Simulation summary

When a Hf dopant on an Al site neighboring an O dopant on a N site in wurtzite AlN [P63mc] (C1 geometry, q = -2) is calculated with PBEsol at r2SCAN's lattice, the shortest O–Al bond length at the defect (72-site supercell, single k-point) is 1.794 Å.